Computed values

Crystal; System; Theory; Ground-state QTAIM charge of Co [e]
bare GaAs(110); Co atom (bonded to 7 C, and to Ga of the surface) of intact adsorbed CoCp(CO)2, coverage 0.74 per nm²; r2SCAN on r2SCAN+rVV10 geometries; 0.53